DFT results

HfRh3Ge2(10-10) (P6_3/mmc), slab thickness = 7.3 Å by r2SCAN+SOC => density of states within about 0.2 eV of the Fermi energy 0.555 states/eV per atom
orthorhombic Cu2GeSe3(010), slab thickness = 17.5 Å by DFT-LDA => density of states within about 0.2 eV of the Fermi energy 0.138 states/eV per atom
ordered Hg0.4Zn0.6Te(010) (Cm), slab thickness = 8.8 Å by GGA-PBEsol => VBM depth below vacuum 5.1 eV
Ge2Si3C5 (Imm2), neutral Si vacancy (site 1 of 3), 50-atom cell, from the pure elements by PET-OMat-S (machine-learned potential) => ΔEf 6.2 eV
Sr2PtI (P2_1/m), neutral vacancy on the Sr sublattice (7-fold site), simulation box of 32 atoms by GGA-PBEsol => density of states within about 0.4 eV of the Fermi energy 0.360 states/eV per atom
CuHgSI (Pna21), (010) surface, 12.5 Å film by HSE06 hybrid DFT => electron affinity χ 4.0 eV
W3Co2Rh (P-1) by HSE06 hybrid DFT => calculated energy band gap 0.0 eV
AgZnHgGaS2Se2 (Cm) by r2SCAN meta-GGA => polycrystalline shear modulus in the Voigt-Reuss-Hill approximation 18.56 GPa, Young's modulus E in the Hill approximation 50.20 GPa, maximum phonon frequency at Γ (simulation cell) 367.2 cm^-1, polycrystalline Poisson's ratio ν (Hill average) 0.352, polycrystalline longitudinal sound velocity 3.743 km s⁻¹, isotropic aggregate VS 1.788 km s⁻¹